First-principles data

a near-interface C dangling bond with three Si neighbours in SiO₂ on the polar 4H-SiC surfaces (0.9 Å inside 4H-SiC from interface 2, SiO₂/4H-SiC on the (0001̄) C face) was studied in HSE (remark: one site in one model; this method failed its lab check), where its transition level above valence band of 4H-SiC (0/-1) equals 1.84 eV.